Within DFT (PBEsol), N diffusion along the coincidence interface of Rh(111) with TiN(001) (16:11 surface unit cells, twist angle 4.3°, in-plane strain in TiN of 2.4% and -0.8%) (remark: the same calculation in r2SCAN missed its lab check; an idealized interface) is found to have a segregation energy relative to the most stable site in bulk Rh (negative = favourable) of -1.11 eV.
Within DFT (PBEsol), the Σ9 (771)/(-5-57)[1-10] asymmetric tilt grain boundary in rock-salt MgO (remark: not checked against measurements) is found to have a work of separation of 2.56 J/m2.
A C atom (bonded to 2 H and 2 C; one of 2 alike) of intact adsorbed BuPO3H2 on adsorbate-free Cu (111) facet (adsorbate coverage of 0.67 per nm²) was studied in RPBE ΔSCF on r²SCAN+rVV10 geometries (remark: its lab check passed, but had no case like this), where its EB(C 1s) (EF = 0, calibrated to one experimental line) equals 284.75 eV.
Within DD-PBE0 on HSE06 geometries, an oxygen-site vacancy paired with aluminum-site yttrium in α-aluminum(III) oxide (charge +1, spin 1/2, about C1 symmetry, nucleus: Y with 9 O at 2.07 to 3.04 Å, part of the defect, 3.06 Å from the atom with the most spin) (remark: the isotropic part lacks core polarization) is found to have an A_iso(⁸⁹Y) of -142 MHz and an Y-89 axial HFCC b (A∥ = a_iso + 2b) of -12.5 MHz.
Within r²SCAN+rVV10, the band of the bend of CH bonded to two C and Pt (the 3rd highest in wavenumber of 4 such; one mode per cell) at the reacting site after the step Pt(MeCp)Me3 → C9H15Pt* + H* (Pt(MeCp)Me3 dissociates at a C-H bond of the ring's methyl) on bare (111)-oriented Ir (lateral cell size 1.0 nm²) (remark: such values missed their lab check in r2SCAN+rVV10; the product may have lower forms) is found to have a harmonic normal-mode frequency of 891 cm^-1 and a harmonic frequency with H replaced by D of 666 cm^-1.
MoO2Br2(a) → MoO2Br(a) + Br(a) on the Mo(110) surface with a preadsorbed boron density of 23.2 atoms/nm² (simulation cell of 1.12 nm² in the surface plane) was studied in RPBE//rev-vdW-DF2 (remark: a ligand has nearly left the adsorbed molecule; the saddle has no imaginary mode on a rigid slab), where its forward barrier Ea,fwd, referenced to the adsorbed reactant equals 0.09 eV.
Within ωB97X-D3(BJ), the transition state of the gas-phase oxidative addition Ir(hfac)(CO) + CH3OH → IrH(CH3O)(hfac)(CO) (singlet path; hfac: hexafluoroacetylacetonate) is found to have a magnitude of the imaginary vibrational frequency of 1175 cm^-1 and a Hirshfeld charge of the first reactant fragment of 0.03 e.
SiH2Cl adsorbed on Co/Si-terminated CoSi(100) precovered with 1.9 (EtCp) per nm² (1.56 nm² cell) was studied in rev-vdW-DF2 (remark: this method missed its lab check on clean surfaces), where its formation energy relative to SiH4(g), HCl(g) and H2(g) equals -2.16 eV.
Within DD-PBE0 on HSE06 geometries, gallium-site osmium in wurtzite gallium mononitride (charge 0, spin 1/2, about Cs symmetry, nucleus: Os with 4 N at 1.98 to 2.07 Å, part of the defect and with the most spin) (remark: transition-metal guests' couplings missed their lab check; the orbital term is left out, and may be large; the isotropic part lacks core polarization) is found to have a ¹⁸⁹Os anisotropic hyperfine parameter b (A∥ = a + 2b) of 90.5 MHz.
the step in which adsorbed N2H4 and adsorbed F react to give adsorbed NH2NH and adsorbed HF on Pt(111) was studied in optB88-vdW//rev-vdW-DF2 (remark: the same calculation in rev-vdW-DF2 missed its lab check; a lower minimum lies just before the saddle; the top lies below the separated reactants or products), where its activation energy relative to the separately adsorbed reactants equals -0.44 eV.
The reaction 1/2 Br2(g) → Br(surface) on Br adsorbed on clean W(110), coverage 3.5 nm⁻² (lateral cell area of 0.85 nm²) was studied in r²SCAN+rVV10 (remark: this method missed its lab check), where its avg. reaction energy, zero to current coverage equals -2.89 eV and its mean reaction energy between 1.2 nm⁻² and this coverage equals -2.89 eV.
Within r²SCAN ΔSCF on r²SCAN+rVV10 geometries, a surface Ga atom (bonded to 5 O, and to O of the adsorbate; 1.7 Å below the adsorbate-free surface's top heavy atom) beside reacted HCOOH (split into CHO2 (on Ga) and H (on O)) on hydroxyl-terminated beta-Ga2O3 (010) surface carrying 5.8 OH/nm² at terminal sites and 5.8 OH/nm² at bridging sites (adsorbate coverage of 0.73 per nm²) (remark: its lab check passed, but had no case like this; its calibration, in a metal, may not carry over; other products may be lower) is found to have a Ga 2p3/2 core-level binding energy (CLBE, from the surface's pre-adsorption vacuum level, aligned to one measured peak) of 1122.47 eV.
An O atom (bonded to 1 In, 1 Ga and 2 Zn; 3.18 Å from the defect) at interstitial H (charge -1; as H on metal; nearest metals Ga at 1.5 Å, Ga at 2.7 Å, Ga at 2.8 Å, Ga at 3.2 Å and Zn at 3.3 Å) in amorphous InGaZnO4 of low density (5.53 g/cm³) was studied in DFT (r2SCAN) (remark: such values missed their lab check; a learned potential made the glass; usually not the lowest form at this charge; includes a lasting rearrangement of the glass), where its ¹⁷O NMR quadrupolar coupling parameter C_Q equals -2.65 MHz and its electric-field-gradient (EFG) asymmetry η equals 0.70.
Zirconium-site lanthanum in HfZrO4 (hafnium zirconate) (P21, no. 4) (ordered alloy) was studied in DD-RSH-CAM, where its distance of the La atom from the lattice site, charge +1 equals 0.09 angstrom.
Within PBEsol on rescaled r²SCAN geometries, iodine in an interstitial position in Al (aluminium) (Fm-3m, no. 225) (most stable site: I substituting for Al with the Al atom pushed out, I with 13 Al neighbours, Al atoms relaxed off their lattice sites, relative to gaseous I2) (remark: not checked against measurements; the small cell strains the interstitial, raising its energy) is found to have an E_sol (no ZPE) of 5.21 eV and a dissolution energy with r2SCAN zero-point correction of 5.23 eV.
Within DFT (r2SCAN), a Zn atom (bonded to 4 O; 3.22 Å from the defect) at an O vacancy (charge +2; the missing O was bonded to 4 In; nearest metals In at 2.3 Å, In at 2.5 Å, In at 2.6 Å, Zn at 3.2 Å and In at 3.4 Å) in amorphous In-Ga-Zn oxide (In:Ga:Zn = 4:2:3) (remark: such values missed their lab check; a learned potential made the glass) is found to have a QCC C_Q for Zn-67 of -31.2 MHz and an electric-field-gradient (EFG) asymmetry η of 0.71.